DFT results

PBE run on BaSrZrTiO₆ (Pmm2), ε = +1.5% along [001], all other strain components zero finished: energy relative to the unstrained cell = 1.251 meV/atom, uniaxial stress, positive in tension = 2.138 GPa
CHGNet 0.3.0 (machine-learned potential) run on 2H-LiNbS₂ (P6₃/mmc), ε = -3.6% along [112̄0], all other strain components zero finished: energy relative to the unstrained cell = 7.404 meV/atom, uniaxial stress, positive in tension = -4.468 GPa
WC run on Ba₂H₃NO₆ (P6̄2m), (0001)-plane biaxial strain: +1.2% finished: energy relative to the unstrained cell = 1.199 meV/atom, mean in-plane stress, positive in tension = 1.243 GPa
PET-OMat-S (machine-learned potential) run on In₂GaAlO₆ (P6̄m2), (0001)-plane biaxial strain: -1.5% finished: energy relative to the unstrained cell = 5.146 meV/atom, mean in-plane stress, positive in tension = -4.847 GPa
PET-OMat-S (machine-learned potential) run on corundum-type In2O3 (R-3c), +2.25% uniaxial strain along [11-20], other dimensions held finished: energy relative to the unstrained cell = 5.248 meV/atom, uniaxial stress, positive in tension = 5.524 GPa
PBE run on TaNbC2 (P-6m2), +2% uniaxial strain along [11-20] (remark: doubtful) finished: energy relative to the unstrained cell = -0.264 meV/atom
PBE run on Ga₂S₃ (R3̄c), (0001)-plane biaxial strain: +1.2% finished: energy relative to the unstrained cell = 2.745 meV/atom, mean in-plane stress, positive in tension = 2.103 GPa
PBE run on CsRbI8 (Pc), -1% biaxial strain in the (001) plane finished: energy relative to the unstrained cell = 0.295 meV/atom, mean in-plane stress, positive in tension = -0.082 GPa
MACE-MPA-0 (machine-learned potential) run on SrPbZr₂O₆ (I4̄2m), (001)-plane biaxial strain: +1.5% finished: energy relative to the unstrained cell = 5.174 meV/atom, mean in-plane stress, positive in tension = 3.736 GPa
MACE-MPA-0 (machine-learned potential) run on CoPt₂Ni₃ (Cm), under biaxial strain of +2.4% in the (100) plane, other dimensions fixed finished: energy relative to the unstrained cell = 20.22 meV/atom, mean in-plane stress, positive in tension = 9.866 GPa
AM05 run on BaSrBi (Imm2), (100)-plane biaxial strain: -2.4% finished: energy relative to the unstrained cell = 10.20 meV/atom, mean in-plane stress, positive in tension = -1.730 GPa
PET-MAD-S 1.6 (machine-learned potential) run on FeB4 (Pnnm), -2.4% biaxial strain in the (100) plane finished: energy relative to the unstrained cell = 16.00 meV/atom, mean in-plane stress, positive in tension = -15.65 GPa